formula & system & theory & remark & result \\
\hline
a-SiO$_2$ with an OH site density of 4.1 sites/nm² & reaction [C4H10O2Si]H* + MoO2Cl2 → [C4H10O2Si]MoO2Cl* + HCl at a full inhibitor layer of butyltrihydroxysilane (bound by Si(nBu)(OH)3 + H* → SiC4H11O2* + H2O; 2.8 per nm²), less one molecule per cell,, 1.45 nm² periodic slab model & rev-vdW-DF2//r2SCAN+rVV10 & not checked against measurements; an unconfirmed saddle; one patch of a glass that a learned potential made; the slab has a lower form & transition-state energy (relative to the separated reactants) -0.12 eV; activation barrier (from the adsorbed state) 0.64 eV \\
amorphous Si3N4 with 4.3 NH2 and 4.3 NH per nm² & reaction Mo(CO)6 → MoC6O6(NH2)* (in which the surface's Si-N bond parts, with what it took from the surface in brackets) at a full inhibitor layer of 1,2,4-triazole (bound by triazole + NH2* → C2H2N3* + NH3; 3.4 per nm²), less one molecule per cell,, 1.16 nm² cell & optB88-vdW//r2SCAN+rVV10 & not checked against measurements; its edge-sharing tetrahedra may be unusually reactive; one patch of a glass that a learned potential made; the slab has a lower form & transition-state energy (relative to the separated reactants) 1.26 eV; activation barrier (from the adsorbed state) 2.13 eV; shift of the transition-state energy by the inhibitor (inhibited less uninhibited surface, each at its best site) 0.35 eV; reaction energy (from the separated reactants to the adsorbed products) -0.43 eV \\
Ru(0001) (clean surface) & reaction Ru(tmm)(CO)3 → Ru(tmm)(CO)2* + CO* (Ru(tmm)(CO)3 = tricarbonyl(trimethylenemethane)ruthenium) at a full inhibitor layer of trichloro(propyl)silane (bound by Si(nPr)Cl3 → SiC3H7Cl* + 2 Cl*; 1.3 per nm²), less one molecule per cell,, 1.57 nm² periodic slab model & rev-vdW-DF2//r2SCAN+rVV10 & not checked against measurements; the inhibitors move aside, over an unknown barrier & transition-state energy (relative to the separated reactants) -3.26 eV; shift of the transition-state energy by the inhibitor (inhibited less uninhibited surface, each at its best site) 0.07 eV; reaction energy (from the separated reactants to the adsorbed products) -3.43 eV \\
amorphous HfO2 with 6.7 OH per nm² & reaction Hf(NMe2)4 → HfC8H24N4(H)* (in which the surface's O-H bond parts, with what it took from the surface in brackets; Hf(NMe2)4 = tetrakis(dimethylamido)hafnium) at a full inhibitor layer of methanesulfonic acid (bound by MeSO3H + OH* → CH3SO3* + H2O; 4.2 per nm²), 1.19 nm² cell & optB88-vdW//r2SCAN+rVV10 & not checked against measurements; one patch of a glass that a learned potential made; other bonds change too & transition-state energy (relative to the separated reactants) 0.63 eV; activation barrier (from the adsorbed state) 1.70 eV; shift of the transition-state energy by the inhibitor (inhibited less uninhibited surface, each at its best site) 2.91 eV \\